Calculated properties

We ran GFN1-xTB (tight binding) on α-tin (Fd-3m, cubic) and found that its empirically estimated Vickers hardness is 2.578 GPa, its polycrystalline longitudinal sound velocity is 3.775 km/s, its shear sound speed (polycrystalline) is 1.727 km/s and its θD^el is 178.1 K. As measured, it has a Debye temperature of 210 K (gray, calorimetric, low-temperature limit). As measured, Sn (I41/amd) has a Knoop hardness of 7.2 kgf/mm² (polycrystal, 25 g load) and a transverse speed of sound of 1740 m/s. As measured, Sn (white, I41/amd) has a longitudinal speed of sound of 3.3 km/s (298 K).
We ran PBEsol+D3(BJ) on InN (F-43m) and found that its empirically estimated Vickers hardness is 7.770 GPa, its polycrystalline longitudinal sound velocity is 5.486 km/s, its shear sound speed (polycrystalline) is 2.693 km/s and its θD^el is 364.5 K. Experimentally, InN (P63mc) has a Debye temperature of 660 K (calorimetric, fit over narrow temperature range, heat capacity Debye fit). Experimentally, InN (wurtzite, P63mc) has a Knoop hardness of 1140 kgf/mm².
We ran GGA-PBEsol on In4As3P (P-43m) and found that its empirically estimated Vickers hardness is 4.136 GPa, its polycrystalline longitudinal sound velocity is 4.192 km/s, its shear sound speed (polycrystalline) is 2.253 km/s and its θD^el is 248.1 K.
When Al4PN3 (P-43m) is calculated with DFT-LDA, the empirically estimated Vickers hardness is 13.62 GPa, the polycrystalline longitudinal sound velocity is 9.527 km/s, the shear sound speed (polycrystalline) is 5.430 km/s and the θD^el is 778.8 K.
We ran PET-MAD-S 1.6+D3(BJ) (machine-learned potential) on zinc-blende GeC (F-43m) and found that its empirically estimated Vickers hardness is 23.05 GPa, its polycrystalline longitudinal sound velocity is 8.069 km/s, its shear sound speed (polycrystalline) is 5.064 km/s and its θD^el is 729.0 K.
We ran r²SCAN on indium(III) antimonide-I and found that its empirically estimated Vickers hardness is 3.357 GPa, its polycrystalline longitudinal sound velocity is 3.603 km/s, its shear sound speed (polycrystalline) is 1.996 km/s and its θD^el is 202.0 K. In the lab, it shows a Vickers hardness of 220 kgf/mm² (sphalerite, square pyramid, H50), a longitudinal speed of sound of 3.59 km/s (293 K), a transverse speed of sound of 1.91 km/s (293 K) and a Debye temperature of 203 K (zincblende, 300 K).
We ran GGA-PBE on zinc-blende gallium(III) arsenide (F-43m, cubic) and found that its empirically estimated Vickers hardness is 5.989 GPa, its polycrystalline longitudinal sound velocity is 4.795 km/s, its shear sound speed (polycrystalline) is 2.815 km/s and its θD^el is 322.1 K. In the lab, it shows a microindentation hardness of 721 kgf/mm², or 7.07 GPa, a longitudinal speed of sound of 5.2 km/s (cubic), a transverse speed of sound of 3.35 km/s (single crystal, 300 K, piezoelectrically active shear mode) and a Debye temperature of 355 K (zincblende).
We ran PET-MAD-S 1.6 (machine-learned potential) on B4SbAs3 (P-43m, cubic) and found that its empirically estimated Vickers hardness is 16.35 GPa, its polycrystalline longitudinal sound velocity is 6.995 km/s, its shear sound speed (polycrystalline) is 4.448 km/s and its θD^el is 593.3 K.